Calculations on manganese sulfide in I-4m2 with PBEsol yield a maximum atom-resolved spin moment of 3.754 μB. When MnS (α, Fm-3m) is measured, the ordered moment is 5 μB (for Mn, 4.2 K).
Calculations on FeCoSi4 in R-3m (uniaxially strained by +2.4% along [1-100], zero transverse strain) with PBE yield a density of states within about 0.2 eV of the Fermi energy of 0.604 states/eV per atom.